Compound, System, Theory, Remark, Activation free energy at 25 °C (largest rise from the reactants or any earlier minimum) [kJ/mol], Decadic logarithm of the Eyring–Polanyi rate per bond in s⁻¹ at 25 °C with the pre-formed etchant complex at 1 mol dm⁻³
"solution-phase (water) cleavage of Si-H in cluster Si(GeH3)3-H representing SiGe, by HF accompanied by H3O⁺", "3 more waters included explicitly, 1 mol dm⁻³ etchant with its components already associated, proceeds directly with no adduct", LC-ωPBE-D3(BJ)/SMD//B3LYP-D4, this method missed its lab check, 111.8, -6.8